compound & symmetry & case & functional & result \\
\hline
InAl5N5As & P3m1 & neutral Al vacancy (site 4 of 5), 36-atom cell & GGA-PBEsol & density of states within about 0.4 eV of the Fermi energy 0.075 states/eV per atom \\
tetragonal Ni1 Se4 Y5 & I4/m & S at the Se position, substitution level 1/12 & GGA-PBEsol & density of states within about 0.4 eV of the Fermi energy 0.604 states/eV per atom \\
YbPdBi & F-43m & neutral Yb-on-Bi antisite, 24-atom cell & HSE03 & density of states within about 0.4 eV of the Fermi energy 1.148 states/eV per atom \\
rhombohedral Ba5 La3 S8 & R-3m & Se at the S position (next to 4 Ba and 2 La), substitution level 1/16 & GGA-PBEsol & density of states within about 0.4 eV of the Fermi energy 0.340 states/eV per atom \\
hexagonal C1 Hf1 S1 Zr1 & P-6m2 & Se at the S position (next to 6 Hf), substitution level 1/8 & r²SCAN & density of states within about 0.4 eV of the Fermi energy 0.212 states/eV per atom \\
tetragonal In1 Pt12 Sn3 & P4/mmm & - & GGA-PBEsol & density of states within about 0.4 eV of the Fermi energy 0.416 states/eV per atom \\
trigonal Al1 Au1 Hf1 Ni1 & P-3m1 & Ta at the Hf position, substitution level 1/8 & r2SCAN+SOC & density of states within about 0.4 eV of the Fermi energy 0.421 states/eV per atom \\
tetragonal ordered La4As2.5P0.5 & I-4 & - & HISS & density of states within about 0.4 eV of the Fermi energy 0.743 states/eV per atom \\
tetragonal In4 La5 Sr1 & P4/mmm & - & r2SCAN+rVV10 & density of states within about 0.4 eV of the Fermi energy 0.923 states/eV per atom \\
tetragonal Al2 Co1 La1 Mg1 & P4/mmm & Cu at the Co position, substitution level 1/8 & GGA-PBEsol & density of states within about 0.4 eV of the Fermi energy 0.445 states/eV per atom \\
tetragonal Co1 In5 & I4/mcm & Cu at the Co position, substitution level 1/4 & LDA & density of states within about 0.4 eV of the Fermi energy 0.469 states/eV per atom \\
cubic B1 Co6 Zr2 & Fm-3m & neutral antisite Zr on the Co sublattice, 36-atom host supercell & r2SCAN+rVV10 & density of states within about 0.4 eV of the Fermi energy 0.455 states/eV per atom; spin polarisation of the electronic states near the Fermi level -25.29 %; total magnetic moment per cell 11.43 Bohr magnetons; largest atomic spin magnetic moment 1.051 Bohr magnetons \\